DFT results

compound & symmetry & method & remark & net spin moment [Bohr magnetons per atom] \\
\hline
Sn2(PO4)F & P-421m & r2SCAN+rVV10 & - & 0.00 \\
RbCdAs & Pnma & r2SCAN+rVV10 & - & 0.00 \\
PbAu2O5 & P1 & r2SCAN+rVV10 & - & 0.00 \\
SrLa2MnO6 & P21/m & r2SCAN+U & - & 0.00 \\
Zn2WO4 & C2221 & r2SCAN+U & - & 0.00 \\
Fe5CoP3 & Amm2 & r2SCAN meta-GGA & - & 0.94 \\
Sr2HgIn & Fm-3m & r2SCAN+rVV10 & - & 0.00 \\
Mn3CoP3 & C2/m & r2SCAN+rVV10 & - & 0.53 \\
YPaO4 & I41/amd & r2SCAN meta-GGA & - & 0.00 \\
Cs2MgTe2 & P42/mcm & r2SCAN+rVV10 & - & 0.00 \\
FeCo2Os & Cmcm & DFT (PBEsol) & - & 0.00 \\
MgCuAs & Pnma & r2SCAN meta-GGA & - & 0.00 \\
Ba2ReO3N & Immm & r2SCAN meta-GGA & - & 0.00 \\
BiScTe3 & P2/c & r2SCAN+rVV10 & - & 0.00 \\
Nb4Fe2Ge & P6/mmm & DFT (PBEsol) & - & 0.00 \\
Co3Si4O10F2 & P-1 & r2SCAN+U+rVV10 & the magnetic order is undecided & 0.47 \\
GeRu2O5 & P-1 & r2SCAN meta-GGA & the magnetic order is undecided & 0.25 \\
Zn2TiTe4 & I-4 & r2SCAN+rVV10 & - & 0.00 \\
La2ZnNiS6 & P4/mnc & r2SCAN+rVV10 & - & 0.00 \\
Zr3BN5 & P21/m & r2SCAN meta-GGA & - & 0.00 \\
Ti3MnFe4Co4AlSi3 & R3m & r2SCAN meta-GGA & - & 0.38 \\
Bi2WTe5 & P-1 & r2SCAN+rVV10 & - & 0.00 \\
AgVO2(NO3) & P21/m & r2SCAN+U+rVV10 & the magnetic order is undecided & 0.12 \\
Na4WO5 & P21/c & r2SCAN meta-GGA & - & 0.00 \\